DFT results

## Eu₂GeSe₄ (P2₁)
r2SCAN+rVV10 results
net moment: 2.00 μB per atom

## NiAlCr4S8 (F-43m)
r2SCAN results
net moment: 0.00 μB per atom